Task: estimate the r²SCAN result for B$_{4}$MoNbReV [Amm2] (-0.5% biaxial strain in the (100) plane).
Answer: distance from Re to its farthest first-shell neighbor 2.419 Å and perpendicular strain ε$_{⊥}$ along the (100) normal 0.340 %

Task: estimate the r2SCAN+rVV10 result for Cl$_{12}$ReTe$_{2}$ [P-1] (-2.4% uniaxial strain along [001]).
Answer: distance from Re to its farthest first-shell neighbor 2.358 Å and average transverse strain 0.575 %

Task: estimate the r2SCAN+D3(BJ) result for Mo2ReS8V [#44] (biaxial ε_∥ = +1.2%, (010) plane).
Answer: distance from Re to its farthest first-shell neighbor 2.383 Å and perpendicular strain ε$_{⊥}$ along the (010) normal -0.458 %

Q: What does HSE06+D3 give for Nb2Re2S7Te [Pm] (+1.5% uniaxial strain along [010])?
A: The distance from Re to its farthest first-shell neighbor is 2.657 Å and the average transverse strain is -0.324 %.

Q: What does r2SCAN+rVV10 give for SnReS4 [C2/m, monoclinic] (at p = 2 GPa) (remark: doubtful: the run may have ended in a false, metastable or unconverged electronic or spin state)?
A: The distance from Re to its farthest first-shell neighbor is 2.416 Å and the volume change is -8.052 %.

Q: What does r2SCAN+rVV10 give for Mo$_{2}$ReTe$_{8}$V [Imm2] (-2% biaxial strain in the (010) plane)?
A: The distance from Re to its farthest first-shell neighbor is 2.680 Å and the perpendicular strain ε$_{⊥}$ along the (010) normal is 1.080 %.

Task: estimate the PBEsol result for O$_{4}$Rb$_{3}$Re [Imm2] (+1.2% uniaxial strain along [001]).
Answer: distance from Re to its farthest first-shell neighbor 1.820 Å and average transverse strain -0.179 %

Q: What does r2SCAN+rVV10 give for TiMoReSe6 [Cm] (-2.4% biaxial strain in the (010) plane)?
A: The distance from Re to its farthest first-shell neighbor is 2.507 Å and the perpendicular strain ε$_{⊥}$ along the (010) normal is 0.967 %.